Calculated properties

Task: estimate the DFT-LDA result for V2TiN [P4/nmm].
Answer: μ_s (repulsion due to spin fluctuations) 0.36

Q: What does PBEsol, with the gap widened to HSE06's give for Mg2Si [Fm-3m]?
A: The electronic dielectric constant with a scissor shift to the HSE06 band gap is 14.0 and the ε_static (E_g widened to the HSE06 value) is 21.8.

Q: What does vdW-DF3-opt2 give for ZnRhBa2 [P63/mmc]?
A: The mass density is 5.23 g/cc, the energy above the convex hull of competing phases is -42 meV per atom and the N(E_F) is 1.17 per eV per atom.

Task: estimate the r2SCAN+rVV10 result for a BeHgS2(102) slab [I-42d].
Answer: VBM depth below vacuum 6.34 eV